Simulation summary

Formula	Case	Theory	Remark	Mean energy of the Ge p level in the valence band relative to the VBM [eV]	Bottom of the Ge p level in the valence band (above the valence band edge) [eV]	Ge p level top in the VB, measured from the VBM [eV]	Ge p-level occupancy in the valence band [%]	Share on Ge of the Ge p level in the valence band [%]
AlAs (F-43m) with Ge replacing 3.12% of the As atoms (6.8×10²⁰ cm⁻³)	periodically doped with neutral impurities, r2SCAN cell parameters from before doping, excluding SOC	TASK on r2SCAN geometries	not checked against measurements	-0.35	-0.54	-0.15	98	29